Simulation summary

Pt3TeSSe4 (space group Cm), I substituting for Se (site 1 of 4), 1 in 12 by rev-vdW-DF2 -> density of electronic states g(E) within roughly 0.4 eV on either side of the Fermi level 0.334 states/eV per atom
GaInTe$_2$ (space group R$\bar{3}$m) by PBEsol -> density of electronic states g(E) within roughly 0.2 eV on either side of the Fermi level 0.455 states/eV per atom, average electron speed at the Fermi level 8.475 10⁵ m/s
A-type Lu$_2$O$_3$(0001) (space group P$\bar{3}$m1), 17.3 Å thin film by PBE+D3(BJ) (remark: doubtful: it includes the strain energy of another functional's geometry) -> surface energy σ 1.03 J/m²
Ni$_2$GeSi(110) (space group Pmm2), 6.8 Å thin film by PET-OMat-S (machine-learned potential) -> surface energy σ 0.79 J/m²
MoW$_4$(010) (space group Fmmm), 6.7 Å thin film by PBE -> density of electronic states g(E) within roughly 0.2 eV on either side of the Fermi level 0.945 states/eV per atom
HfZr3O8 (space group I-42m) by PBE -> average volume per atom 11.5 Å^3/atom
CuPt-ordered Ga2PAs (space group R3m), neutral As-on-P antisite, 28-atom cell, from the pure elements by r2SCAN (remark: doubtful: it includes the strain energy of another functional's geometry) -> E$_f$ 0.00 eV
SnGeO$_4$, (010)-oriented film, about 7 Å thick, orientation given in the ordered crystal's axes, with selenium in place of the outermost oxygen by PBEsol -> electron work function 4.96 eV
Nb2Se3Te (space group P3m1) by SCAN (remark: doubtful: it includes the strain energy of another functional's geometry) -> formation energy from the elements -0.79 eV atom⁻¹
FeCo(010) (space group Cmmm), 8.0 Å thin film by PBEsol -> surface energy σ 2.65 J/m²
Ag$_2$S(100) (space group Cmcm), 4.6 Å thin film by PBEsol -> EA 3.53 eV; vs experiment: Ag2S (P21/c): electron affinity = 3.66 eV
Ag3In2BiO6 (space group C2/m), (010) surface, 10.2 Å film by PBEsol -> E$_{vac}$ − E$_{VBM}$ 5.15 eV
Zr$_4$SrBa$_3$O$_{12}$ (space group Pm) by PBEsol0 -> calculated band-gap energy 5.53 eV
GaAl5N6 (space group P31m), (10-10) surface, 4.7 Å film by PBE0@PBE -> calculated E$_g$^dir 3.837 eV
wurtzite AlN (space group P63mc), (11-20) surface, 6.3 Å film by PBE+D3 (remark: doubtful: it includes the strain energy of another functional's geometry) -> surface energy σ 2.71 J/m²
In$_2$NAs (space group R3m) by PET-MAD-S 1.6 (machine-learned potential) -> formation energy from the elements -0.01 eV atom⁻¹
Ti$_8$Si$_7$Ge (space group C2/m), $\mathrm{Sn_{Si}}$ (site 2 of 5), 1/14 substitution by LDA (remark: doubtful: it includes the strain energy of another functional's geometry) -> substitutional energy 1.05 eV
AlGaAs$_2$ (space group P3m1), $\mathrm{Hg_{Ga}}$ (site 3 of 3), 1/9 substitution by MACE-MPA-0+D3(BJ) (machine-learned potential) -> substitutional energy 1.50 eV
Al$_6$Re (space group Cmcm), $\mathrm{Ga_{Al}}$ (site 2 of 3), 1/24 substitution by r2SCAN (remark: doubtful: it includes the strain energy of another functional's geometry) -> substitutional energy 0.13 eV
Pb$_3$S$_2$Se (space group P$\bar{3}$m1) by TPSS (remark: doubtful: the gap is so narrow that the bands may be inverted) -> m$_e$* 0.12 m₀
SnGeSi$_4$(11$\bar{2}$0) (space group P3m1), H-terminated 4.0 Å slab by LDA -> E$_{vac}$ − E$_{VBM}$ 5.16 eV
AlGaN$_2$ (space group R$\bar{3}$m) by PBE -> cell length a 2.949 Å, length of lattice vector c 14.46 Å, calculated density 5.704 g cm⁻³, average nearest-neighbor distance ⟨d$_{NN}$⟩ 2.071 Å, mean Ga–neighbor distance (6 nearest neighbors) 2.118 Å
chalcopyrite BeSiAs$_2$ (space group I$\bar{4}$2d) by r2SCAN -> calculated band-gap energy 1.33 eV
MoW$_2$S$_4$Se$_2$ (space group Cm), two-dimensional (2D) nanosheet, 1 layer thick by rev-vdW-DF2 (remark: doubtful) -> E$_{vac}$ − E$_{VBM}$ 5.83 eV